DFT results

r2SCAN with half a core hole run on amorphous InGaZnO4, O atom (neighbours Ga at 1.84 Å (which has 4 O), In at 2.11 Å (5 O), In at 2.14 Å (5 O)), defect-free, quenched sample 3, 1 eV broadening, energy scale calibrated to ZnO's measured peak (remark: not checked against measurements; a learned potential made the glass) finished: X-ray absorption cross-section σ at O K-edge peak 1 of 2 = 1.12 Mb, O K-edge absorption cross section at the 2nd of 2 peaks = 0.65 Mb